Computed values

clean monoclinic HfO2 (-111) surface, reaction H2 → H* + H* (dissociative adsorption), A_cell = 1.31 nm²; r2SCAN+rVV10; length of the newly formed H–O bond in the product: 0.97 Å; length of the newly formed H–Hf bond in the product: 1.89 Å